Q: What does r2SCAN+rVV10 give for a surface O atom (bonded to Zn and 2 Ga; 0.9 Å below the surface's top heavy atom) of bare amorphous InGaZnO4 (remark: one small patch, and a learned potential made the glass)?
A: The bond distance R(O–Zn) is 1.82 angstrom, the min. O-Ga bond distance is 1.86 angstrom and the longest O–Ga bond is 1.89 angstrom.